First-principles data

| Crystal | Space group | Theory | Result |
|---|---|---|---|
| cubic PdCu₃H | #221 | r2SCAN meta-GGA | volume 10.4 A^3/atom |
| VMoH4 | P4/mmm | r2SCAN meta-GGA | frequency of the highest optical mode at q = 0 neglecting LO–TO splitting 1353 cm^-1; lowest optical phonon frequency 201 cm^-1; H vibrational wavenumber (in phase with its own images) 1229 cm^-1 |